DFT results

1. otherwise H-covered diamond(110), reaction PH3(g) → PH2* + H* (dissociative adsorption) at two bonded surface atoms (bare C and bare C), 1.07 nm² cell: transition-state theory on HSE06-D3(BJ)//r²SCAN+rVV10 (remark: r2SCAN+rVV10 missed its lab check on barriers) log10 of the rate of crossing the barrier in s⁻¹ (from the gas at 1 Torr, per free site, 700 °C) 3.7, log10 of the rate of crossing the barrier in s⁻¹ (from the gas at 1 Torr, per free site, 900 °C) 3.9, log10 of the rate of crossing the barrier in s⁻¹ (from the gas at 1 Torr, per free site, 1100 °C) 4.0, log10 of the rate constant of crossing the barrier in s⁻¹ (from the adsorbed state, 700 °C) 10.8
2. amorphous indium zinc oxide with an atomic In:Zn ratio of 1:3, O atom (bonded to 1 In and 3 Zn; to 1 In and 2 Zn without the defect; 3.13 Å from the defect) at an O vacancy with one H 3.7 Å away (charge -1; as H on metal; the missing O was bonded to 4 Zn; the metals nearest to the vacant site are Zn at 1.3 Å, Zn at 1.7 Å, Zn at 1.7 Å, Zn at 2.8 Å and In at 3.3 Å): HSE06 on r²SCAN geometries (remark: such values missed their lab check; a learned potential made the glass; it may ionize in a larger cell; metals trap two of the electrons, and in HSE06 such forms are almost never as stable as charge +1; includes a lasting rearrangement of the glass) quadrupole coupling C_Q of ¹⁷O 2.26 MHz
3. gas-phase protolysis B(CH3)3 + CH3C(O)OH → B(CH3)2(OC(CH3)(O)) + CH4: ωB97M-V//ωB97X-D3(BJ) (remark: this method missed its lab check on activation energies) activation enthalpy at 298 K (from separated reactants, singlet path) 27.9 kJ/mol
4. O vacancy with 2 of its neighboring O swapped for 2 N, near the a-HfO<sub>2</sub>/a-In<sub>2</sub>O<sub>3</sub> interface, distance from interface 1 into the amorphous HfO<sub>2</sub>: 1.0 Å: TASK (remark: one site in one model; a metastable level in HSE06; the defect moves or rebonds away from this site; includes a wider rearrangement of the stack; the same calculation in HSE06 missed its lab check) transition level above valence band of amorphous In2O3 (+1/0) 1.55 eV